{"compound": "tetragonal LaAuGa6", "space_group": "P4/mmm, No. 123", "system": "at 15 GPa", "method": "HSE12s", "volume [Å³ per atom]": 17.4}
{"compound": "tetragonal ordered Sr0.5Ca0.5RuSi0.25Ge0.75", "space_group": "I4mm, No. 107", "system": "+2.4% biaxial strain in the (001) plane, other dimensions held", "method": "DFT-r2SCAN", "mean distance to the nearest neighbour [Å]": 2.662, "shortest distance from Ca to its first shell of neighbours [Å]": 2.997, "longest distance from Ca to its first shell of neighbours [Å]": 3.738}
{"compound": "monoclinic BePbSn2Te4", "space_group": "P2/m, No. 10", "method": "DFT-r2SCAN", "mean distance from the Be site to its 6 nearest neighbours [Å]": 2.907}
{"compound": "trigonal RbNaTeI6", "space_group": "P312, No. 149", "method": "DFT-r2SCAN", "volume [Å³ per atom]": 48.4}